Calculated properties

Zr₂Al₂O₇ in the amorphous state, reaction Al-O + H2O → Al-OH + H-O of one molecule with one Al-O bond, at a 1.82 Å scissile bond chosen as representative, where the attacked aluminum has 5 O ligands and the leaving oxygen binds 1 Al and 2 Zr at 108° and 136° to the bond / PBE0-D3(BJ) on r2SCAN+rVV10 geometries (remark: a learned potential made the glass) / theoretical gap of the cell at Γ (before the molecule comes): 6.20 eV / theoretical gap of the cell at Γ (with the molecule beside it, before it reacts): 6.26 eV
a-SiO₂ with OH:Si = 1:6 (Si₃₆O₇₅H₆ cell), reaction Si-O + NH3 → Si-NH2 + H-O of one molecule with one Si-O bond, attack at the Si of one SiO4 unit, 1.61 Å bond taken as typical, leaving O shared by 2 Si with a bridging angle of 156° / PBE0-D3(BJ) on r2SCAN+rVV10 geometries (remark: the glass is a bond-switching model) / theoretical gap of the cell at Γ (before the molecule comes): 8.18 eV / theoretical gap of the cell at Γ (with the molecule beside it, before it reacts): 6.42 eV / theoretical gap of the cell at Γ (at the transition state): 7.32 eV / theoretical gap of the cell at Γ (in the product): 7.32 eV
SiBCN glass (H atomic fraction 8%, model stoichiometry Si₂₈B₂₄N₅₄C₈H₁₀), reaction Si-N + HF → Si-F + H-N of one molecule with one Si-N bond, one representative scissile bond of 1.67 Å making angles of 124° and 140° at N, first shells: 3 N and 1 C around the attacked Si, 3 Si around the leaving N / PBE0-D3(BJ) on r2SCAN+rVV10 geometries (remark: the glass is a bond-switching model; this glass's gap and easiest reactions may be those of defects) / theoretical gap of the cell at Γ (before the molecule comes): 3.82 eV
BSG oxide with a 4:15 B-to-Si atomic ratio (simulation cell Si₃₀B₈O₇₂), reaction B-O + H2O → B-OH + H-O of one molecule with one B-O bond, one site picked for a low-lying product, d(B–O) = 1.37 Å, ∠B–O–B = 130°, attacked B bound to 3 O, leaving O to 2 B / PBE0-D3(BJ) on r2SCAN+rVV10 geometries (remark: the glass is a bond-switching model) / theoretical gap of the cell at Γ (before the molecule comes): 8.28 eV / theoretical gap of the cell at Γ (with the molecule beside it, before it reacts): 7.65 eV / theoretical gap of the cell at Γ (at the transition state): 8.10 eV / theoretical gap of the cell at Γ (in the product): 8.37 eV
BPSG with an atomic ratio B:P:Si = 3:2:14 (modeled as Si₂₈B₆P₄O₇₅), reaction B-O + H2O → B-OH + H-O of one molecule with one B-O bond, at one 1.37 Å bond chosen for a low-energy saddle point, where the B under attack has 3 O neighbours and the leaving O has 1 B and 1 Si, its other bond lying at 123° to this one / PBE0-D3(BJ) on r2SCAN+rVV10 geometries (remark: the glass is a bond-switching model) / theoretical gap of the cell at Γ (before the molecule comes): 7.63 eV / theoretical gap of the cell at Γ (with the molecule beside it, before it reacts): 7.85 eV / theoretical gap of the cell at Γ (at the transition state): 7.79 eV / theoretical gap of the cell at Γ (in the product): 7.32 eV
non-crystalline SiC hydrogenated to 42 at.% H (cell formula Si₄₀C₄₄H₆₀), reaction Si-CH3 + HCl → Si-Cl + CH4 of one molecule with one Si-CH3 bond, at one 1.88 Å bond picked for a low transition state and as typical, with the attacked Si bonded to 4 C, and the leaving C to 3 H and 1 Si at angles of 106°, 108° and 120° to the bond / r2SCAN+rVV10 (remark: the glass is a bond-switching model; a higher saddle may lie on the way) / theoretical gap of the cell at Γ (at the transition state): 2.92 eV
Ta₃N₅ in the amorphous state, reaction Ta-N + HF → Ta-F + H-N of one molecule with one Ta-N bond, for one representative 1.91 Å Ta–N bond, attacked Ta coordinated by 5 N, leaving N by 3 Ta, at 118° and 127° to the breaking bond / PBE0-D3(BJ) on r2SCAN+rVV10 geometries (remark: a learned potential made the glass) / theoretical gap of the cell at Γ (before the molecule comes): 3.08 eV
OSG network (SiCOH) of composition Si₂₂C₂₂O₃₃H₆₆ with as many CH3 groups as silicon atoms, reaction Si-CH3 + NH3 → Si-NH2 + CH4 of one molecule with one Si-CH3 bond, for one 1.84 Å Si–C bond selected for low product energy, attacked Si coordinated by 3 O and 1 C, leaving C by 3 H and 1 Si, at 110°, 112° and 112° to the breaking bond / r2SCAN+rVV10 (remark: the glass is a bond-switching model) / theoretical gap of the cell at Γ (before the molecule comes): 5.89 eV / theoretical gap of the cell at Γ (with the molecule beside it, before it reacts): 5.28 eV / theoretical gap of the cell at Γ (at the transition state): 4.24 eV / theoretical gap of the cell at Γ (in the product): 5.25 eV